Within r2SCAN+U+rVV10, Cs2HgWCl6 (space group R-3m) is found to have an in-plane electron effective mass m*_ab of 28 m₀.